non-crystalline HfO2 with 6.7 surface OH groups per square nanometer, reaction O-H* + HfCp(OMe)3 → O-Hf(OMe)3* + CpH (HfCp(OMe)3 = (cyclopentadienyl)trimethoxohafnium) at a full inhibitor layer of acetic acid (bound by AcOH + OH* → C2H3O2* + H2O; 6.7 per nm²), less one molecule per cell,, 1.19 nm² of surface per supercell | HSE06-D3(BJ)//r2SCAN+rVV10 (remark: not checked against measurements; a surface atom is drawn up, over an unknown barrier; one patch of a glass that a learned potential made) | reaction energy to the adsorbed products, relative to the separated reactants -0.46 eV | ΔE_rxn (separated reactants → separated products) -0.28 eV